Simulation summary

[PBEsol] rhombohedral PtPd2Ni4 (11-20) surface (R3m), 5.3 Å thick layer: electronic density of states near the Fermi level (within about 0.2 eV) = 1.791 states/eV per atom, spin polarization near the Fermi level = -77.84 %, maximum local spin moment = 0.946 μB